Computed values

According to PBEsol, a Zn_Ag center in rocksalt silver monochloride (Fm-3m, no. 225) (substituted fraction x = 1/16) (remark: doubtful) has a substitution energy of 0.02 eV.
According to PBE, a vanadium substitutional on Ta (next to 8 Ta) in Ta2W (P4/mmm, no. 123) (substituted fraction x = 1/16) has a substitution energy of 0.21 eV.
According to PBEsol, a Ge_Al center (site 2 of 3) in Ga2Al3As3Sb2 (Cm, no. 8) (substituted fraction x = 1/9) (remark: doubtful) has a substitution energy of 1.34 eV.
According to r2SCAN, a Sn_Al center (site 1 of 4) in Ti2NbAl9 (C2/m, no. 12) (substituted fraction x = 1/18) has a substitution energy of 0.84 eV.